Crystal & Symmetry & Case & Method & Remark & Result \\
\hline
α-quartz SiO$_{2}$ & No. 154 & nearest-neighbor Na$_{i}$–B$_{Si}$ pair, charge +1, C1 symmetry, local vibrational mode: the 2nd highest of 4 & RPBE at r2SCAN's lattice & its lab check passed, but had no case like this; may lie within the host's longitudinal optical band & harmonic wavenumber ν̃ 1256 cm-1 \\
H-terminated Si(100)-(2×1) (one H per dimer atom) & - & band of the bend of SiH bonded to three Si (4 modes per cell) at the reacting site after the step Si-H* + Hf(NEtMe)4 → Si-Hf(NEtMe)3* + HNEtMe, lateral cell size 1.2 nm² & r2SCAN+rVV10 & the product may have lower forms & mean harmonic wavenumber weighted by IR intensity 621 cm-1; harmonic wavenumber after deuteration (H → D) 459 cm-1 \\